First-principles data

## BaInAlTe<sub>4</sub> (P4/nbm, No. 125)
DFT (PBEsol) results
remark: without LO-TO splitting
highest optical phonon frequency at Γ: 312 cm-1

## TiCu<sub>3</sub>S<sub>4</sub> (P-43m, No. 215)
DFT-LDA results
remark: doubtful: the average over energy may be far from the value at the Fermi level itself, and can even change the other way
mean density of states in a window of roughly ±0.2 eV centred on E<sub>F</sub>: 0.922 states/eV per atom

## zinc-blende BeSe (F-43m, No. 216), +1% biaxial strain in the (001) plane, other dimensions held
r2SCAN meta-GGA results
average nearest-neighbor distance ⟨d<sub>NN</sub>⟩: 2.250 Å
shortest Be–neighbor distance in the first coordination shell: 2.250 Å
longest Be bond length in the first coordination shell: 2.250 Å

## GaAl6P7 (I-4m2)
DFT (PBEsol) results
theoretical smallest valence-to-conduction band gap at the same k-point: 1.480 eV

## Sc<sub>4</sub>Sb<sub>2</sub>AsTe (Cmmm, No. 65), on the lattice of Sc4Bi2AsTe
HISS results
theoretical bandgap energy: 0.00 eV

## Pb5Si7 (P3m1)
HSE06 hybrid DFT results
theoretical bandgap energy: 0.00 eV

## MnAl (Cmcm, No. 63)
HSE06 hybrid DFT results
remark: without LO-TO splitting
highest optical phonon frequency at Γ: 363 cm-1

## Sn<sub>2</sub>GeSi (Fmm2, No. 42)
PET-MAD-S 1.6 (machine-learned potential) results
lowest optical phonon frequency at Γ (imaginary shown as negative): 70.25 cm-1

## Ba<sub>2</sub>Cu<sub>2</sub>Cd<sub>2</sub>S<sub>5</sub> (C2/m, No. 12), +1% uniaxial strain along [001]
r2SCAN meta-GGA results
static dielectric constant ε<sub>0</sub>: 14.7

## Al<sub>2</sub>Tl<sub>2</sub>SSe<sub>3</sub> (P3m1, No. 156), -2% biaxial strain in the (0001) plane
r2SCAN+SOC results
total energy per atom referenced to zero strain: 7.422 meV/atom
mean in-plane stress (negative in compression): -2.667 GPa

## Fe<sub>2</sub>Cu<sub>3</sub> (I4/mmm, No. 139)
MACE-MPA-0 (machine-learned potential) results
arithmetic mean of the Voigt and Reuss shear moduli: 52.88 GPa
Young's modulus E in the Hill approximation: 141.0 GPa
C<sub>11</sub>: 246.0 GPa
C<sub>12</sub>: 61.81 GPa
C<sub>13</sub>: 114.0 GPa
C<sub>33</sub>: 195.0 GPa

## Sr<sub>3</sub>CaO<sub>4</sub> (Pm-3m, No. 221), +0.5% uniaxial strain along [001]
rigid-ion Morse (force field) results
V/N: 16.3 A^3/atom